DFT results

With r2SCAN, we obtain for a pair made of hydrogen at an interstitial site and hydrogen at an interstitial site in 3C-silicon carbide [#216] (3C polytype, charge 0, Cs symmetry, atom: the defect's H nearest to C, with 1 C and 1 Si as neighbours) a C–H–Si bond angle of 167 deg.